Simulation summary

Task: estimate the r²SCAN+rVV10 result for the reaction Si-O + NH3 → Si-NH2 + H-O of one molecule with one Si-O bond in amorphous TiSi2O6 (at one 1.61 Å bond picked as typical, with the attacked Si bonded to 4 O, and the leaving O to 2 Si at an angle of 134° to the bond) (remark: a learned potential made the glass; other bonds change too; the attacked bond doesn't fully break; counted from a lower form of the glass).
Answer: zero-point energy (ZPE) contribution to the transition state energy, referenced to the isolated molecule and the empty glass 0.05 eV and ZPE correction to the reaction energy (from the gas-phase molecule and pristine glass) 0.12 eV

Task: estimate the r²SCAN+rVV10 result for the reaction W-O + NH3 → W-NH2 + H-O of one molecule with one W-O bond in amorphous WO3 (at one 1.7 Å bond picked as typical, with the attacked W bonded to 5 O, and the leaving O to 1 W) (remark: a learned potential made the glass; its cells are open ones, with large voids; the attacked bond doesn't fully break).
Answer: zero-point energy (ZPE) contribution to the transition state energy, referenced to the isolated molecule and the empty glass -0.05 eV and ZPE correction to the reaction energy (from the gas-phase molecule and pristine glass) 0.05 eV

Q: What does r²SCAN+rVV10 give for the reaction Si-O + NH3 → Si-NH2 + H-O of one molecule with one Si-O bond in Hf2Si2O5N2 glass (single bond site chosen for a low-lying transition state (Si–O, 1.59 Å), Si attacked with 3 O and 1 N bonded, O leaving with 1 Si and 1 Hf bonded at 132° to the bond) (remark: a learned potential made the glass; other bonds change too; the highest of 3 saddles; rough, as the saddle's unstable mode wasn't resolved)?
A: The zero-point energy (ZPE) contribution to the transition state energy, referenced to the isolated molecule and the empty glass is 0.10 eV.

Task: estimate the r²SCAN+rVV10 result for the reaction As-As + HCl → As-Cl + H-As of one molecule with one As-As bond in As2Se3 glass (representative site, As–As bond 2.48 Å, attacked As bound to 2 Se and 1 As, leaving As bound to 2 Se and 1 As at 97° and 102° to the bond) (remark: a learned potential made the glass; the attacked bond doesn't fully break).
Answer: zero-point energy (ZPE) contribution to the transition state energy, referenced to the isolated molecule and the empty glass -0.06 eV and ZPE correction to the reaction energy (from the gas-phase molecule and pristine glass) 0.06 eV

Task: estimate the r²SCAN+rVV10 result for the reaction Pt(MeCp)Me3 → Pt(MeCp)Me2* + Me* (dissociative adsorption) on bare Pt(111) (1.07 nm² cell) (remark: crowded by its periodic images; its electronic state is in doubt).
Answer: zero-point vibrational energy (ZPVE) correction to the TS energy, relative to the separated reactants -0.05 eV

Task: estimate the r²SCAN+rVV10 result for the reaction Cr(CO)6 → Cr(CO)5* + CO (neutral ligand's displacement) on hydroxylated monoclinic-phase HfO2 (-111), OH site density 2.3 per nm² terminal plus 2.3 per nm² bridging (1.31 nm² supercell).
Answer: zero-point vibrational energy (ZPVE) correction to the TS energy, relative to the separated reactants -0.04 eV and difference in zero-point energy between the separated products and the separated reactants (products minus reactants) -0.04 eV